DFT results

Formula & Space group & System & Method & Remark & Result \\
\hline
MoRu4Al3 & I4/mmm, no. 139 & neutral Ru-on-Mo antisite (Ru_Mo), 32-atom simulation cell & HISS & - & density of states within about 0.4 eV of the Fermi level 0.282 states/eV per atom \\
ordered Ba0.5Ca0.5RhGe & P4mm, no. 99 & substitutional Sb on the Ge site (Sb_Ge) (site 2 of 2), sublattice concentration 1/8 & r2SCAN & doubtful: the average over energy may be far from the value at the Fermi level itself, and can even change the other way & density of states within about 0.4 eV of the Fermi level 0.491 states/eV per atom \\
CaCuPtGe2 & I-4m2 & neutral Pt-on-Ge antisite, 25-atom cell & r2SCAN & - & density of states within about 0.4 eV of the Fermi level 0.409 states/eV per atom \\
TiPt2S2Se4 & P-3m1, no. 164 & - & v2-sregTM & - & density of states within about 0.4 eV of the Fermi level 0.320 states/eV per atom \\
CuTi4InSe8 & I-4m2, no. 119 & neutral Se monovacancy (V_Se) (next to 1 Cu and 3 Ti), 28-atom simulation cell & BLYP & - & density of states within about 0.4 eV of the Fermi level 0.567 states/eV per atom; spin polarisation near the Fermi level 48.82 %; net spin moment of the cell 6.712 μB; largest spin moment on one atom 0.871 μB \\
Ca2Rh4InGa3 & P-4m2 & neutral Rh-on-Ga antisite (5-fold site), 30-atom cell & HSE06 & - & density of states within about 0.4 eV of the Fermi level 0.360 states/eV per atom \\
MgAu5As & P4/mmm, no. 123 & neutral As monovacancy (V_As), 28-atom simulation cell & HISS & doubtful & density of states within about 0.4 eV of the Fermi level 0.258 states/eV per atom \\
Pd5BiAs & P4/mmm, no. 123 & neutral Bi-on-Pd antisite (Bi_Pd) (11-fold site), 28-atom simulation cell & v2-sregTM & - & density of states within about 0.4 eV of the Fermi level 0.528 states/eV per atom \\
Ca2PtGe2 & C2/m, no. 12 & neutral Ca monovacancy (V_Ca) (11-fold site), 30-atom simulation cell & HSE06 & - & density of states within about 0.4 eV of the Fermi level 0.370 states/eV per atom \\
Ti8C3N4 & C2/m, no. 12 & neutral Ti monovacancy (V_Ti) (next to 3 C and 2 N), 30-atom simulation cell & PBEsol & - & density of states within about 0.4 eV of the Fermi level 0.326 states/eV per atom \\
Ag3Cu & P4/nmm, no. 129 & substitutional Cd on the Ag site (Cd_Ag) (site 3 of 3), sublattice concentration 1/24 & r2SCAN & - & density of states within about 0.4 eV of the Fermi level 0.282 states/eV per atom \\
HfCoPtIn & R3m, no. 160 & neutral Co monovacancy (V_Co), 32-atom simulation cell & PBEsol & - & density of states within about 0.4 eV of the Fermi level 0.490 states/eV per atom; spin polarisation near the Fermi level 4.93 %; net spin moment of the cell 0.981 μB; largest spin moment on one atom 1.257 μB \\
Hf3PdNiCuAl3 & P-6, no. 174 & - & HISS+SOC & - & density of states within about 0.4 eV of the Fermi level 0.388 states/eV per atom \\
Mo3ScCo8 & P-1 & middle pair & r2SCAN & - & density of states within about 0.4 eV of the Fermi level 0.982 states/eV per atom \\
Co2ZrSi2 & I4/mmm & - & r2SCAN & - & density of states within about 0.4 eV of the Fermi level 0.491 states/eV per atom \\
Hf5Te4 & I4/m, no. 87 & substitutional Mn on the Hf site (Mn_Hf) (13-fold site), sublattice concentration 1/15 & r2SCAN+rVV10 & - & density of states within about 0.4 eV of the Fermi level 0.573 states/eV per atom; spin polarisation near the Fermi level 3.19 %; net spin moment of the cell 3.008 μB; largest spin moment on one atom 4.077 μB \\
HfTi2V2N5 & I4/mmm, no. 139 & substitutional W on the Hf site (W_Hf), sublattice concentration 1/5 & PBEsol & doubtful: the cells may differ in a second way, such as a distortion that only some of them made, so their differences needn't come from the stated change & density of states within about 0.4 eV of the Fermi level 0.494 states/eV per atom \\
TiNiGe & P31m & neutral Ge vacancy (next to 3 Ni and 6 Ti), 27-atom cell & AM05 & - & density of states within about 0.4 eV of the Fermi level 0.846 states/eV per atom \\
TiAu4 & I4/m & Hf substituting for Au, 25% Hf & AM05 & - & density of states within about 0.4 eV of the Fermi level 0.768 states/eV per atom \\
Cu3AsS3Se & Cm, no. 8 & substitutional Ag on the Cu site (Ag_Cu) (site 1 of 2), sublattice concentration 1/12 & r2SCAN+D3(BJ)-ATM & - & density of states within about 0.4 eV of the Fermi level 0.199 states/eV per atom \\
CaZnGe & P31m & - & r2SCAN & - & density of states within about 0.4 eV of the Fermi level 0.122 states/eV per atom \\
MgPt3 & Cmmm, no. 65 & substitutional Li on the Mg site (Li_Mg), sublattice concentration 1/8 & optB86b-vdW & - & density of states within about 0.4 eV of the Fermi level 0.679 states/eV per atom \\
HfNb2Cr2N5 & R3m, no. 160 & substitutional Mo on the Cr site (Mo_Cr) (site 1 of 2), sublattice concentration 1/8 & vdW-DF-cx & doubtful: the cells may differ in a second way, such as a distortion that only some of them made, so their differences needn't come from the stated change & density of states within about 0.4 eV of the Fermi level 0.383 states/eV per atom; spin polarisation near the Fermi level -1.65 %; net spin moment of the cell 15.64 μB \\
Sr2Mg3Ag2 & C2/m, no. 12 & substitutional Au on the Mg site (Au_Mg) (next to 4 Ag and 2 Mg), sublattice concentration 1/12 & r2SCAN+rVV10 & - & density of states within about 0.4 eV of the Fermi level 0.500 states/eV per atom \\